DFT results

| Crystal | Symmetry | Method | Energy per atom referenced to the Ima2-ordered phase with 71% unlike pairs [meV per atom] |
|---|---|---|---|
| SnSSe | Pccm | PET-OMat-S+D3(BJ) (machine-learned potential) | 1.100 |